Computed values

| Crystal | Space group | Theory | Result |
|---|---|---|---|
| orthorhombic CaPtGe (calcium platinum germanide) | Pnma | DFT-r2SCAN | resistivity–mean free path product along the worst axis 24.8 ×10⁻¹⁶ Ω m² |
| Sc2FeSn2 | C2/m | DFT-r2SCAN | resistivity–mean free path product along the worst axis 127 ×10⁻¹⁶ Ω m² |
| monoclinic CaLaCuFeO6 | Pc | r²SCAN+U | resistivity–mean free path product along the worst axis 33.1 ×10⁻¹⁶ Ω m²; current spin polarisation P 100 % |
| trigonal intermetallic Sc2Mg3Pd4 | P-3m1 | DFT-r2SCAN | resistivity–mean free path product along the worst axis 13.2 ×10⁻¹⁶ Ω m² |